{"formula": "CrOCl", "case": "sheet, uniaxially strained in-plane by +1%, normal to a shortest lattice vector, remaining dimensions unchanged", "xc": "PBEsol+U", "maximum local spin moment [Bohr magnetons]": 3.058, "E(ε) − E(0) [meV per atom]": 1.046, "σ2D (uniaxial, tensile positive) [N/m]": 1.780}
{"formula": "Fe3Al4", "sg": "I4/mmm", "xc": "GGA-PBEsol", "magnetic moment [μB per atom]": 0.45}
{"formula": "Hf5Al4", "sg": "P63/mcm", "xc": "r²SCAN", "bulk elastic modulus [GPa]": 116}
{"formula": "LaAlB2O6", "sg": "R-3", "xc": "HSE", "remark": "doubtful", "orientationally averaged effective hole mass (harmonic average) [m0]": 2.274}
{"formula": "Cs3Cu2I", "sg": "P4/mmm", "xc": "MACE-MPA-0+D3(BJ) (machine-learned potential)", "single-crystal elastic constant C44 [GPa]": 3.39, "Voigt-Reuss-Hill Poisson ratio ν_VRH": 0.268, "speed of sound (longitudinal, polycrystalline) [km s⁻¹]": 2.108, "transverse acoustic velocity vT in polycrystalline form [km s⁻¹]": 1.187, "Debye temperature derived from elastic moduli [K]": 113.2}
{"formula": "ordered SiS1.5Se0.5", "sg": "P-1", "case": "ordered, space group P-1, 50% unlike pairs", "xc": "PET-OMat-S (machine-learned potential)", "remark": "doubtful: it includes the strain energy of another functional's geometry", "heat of formation [eV/atom]": -0.61}
{"formula": "SrMnNiGe2", "sg": "F222", "case": "I-4m2 order", "xc": "PET-OMat-S (machine-learned potential)", "cell volume per atom [Å^3/atom]": 18.6}
{"formula": "La2CrIr3P4", "sg": "P-4m2", "xc": "rMGGAC", "magnetic moment [μB per atom]": 0.30}
{"formula": "PbSn4O9", "sg": "C2", "xc": "MACE-MPA-0 (machine-learned potential)", "remark": "without LO-TO splitting", "maximum zone-center phonon frequency (no LO-TO splitting) [cm^-1]": 739}
{"formula": "Ir2Pb5", "sg": "C2/c", "xc": "HSE12s", "calculated band gap Eg [eV]": 0.00}
{"formula": "TaTiMn4B2", "sg": "Amm2", "case": "+2.4% uniaxial strain along [100], other dimensions held", "xc": "PBEsol+DMFT", "maximum long-time d-shell magnetic moment in the paramagnetic phase [Bohr magnetons]": 0.454, "largest instantaneous d-shell moment m_inst [Bohr magnetons]": 1.987, "ratio of the quasiparticle effective mass to the band mass": 1.479}
{"formula": "Zr5Ge3", "sg": "P63/mcm", "case": "P = 12 GPa", "xc": "mBEEF", "near-Fermi-level density of states (DOS, window half-width ≈ 0.4 eV) [states/eV per atom]": 0.448}